CaZn3Ti4O12 (Im-3) / PBEsol with ACBN0's U's / mean ACBN0 U_p of the most electronegative anion: 7.4 eV
SrCu2GeS4 (P3_221, No. 154) / PBEsol with ACBN0's U's / mean ACBN0 U_p of the most electronegative anion: 2.4 eV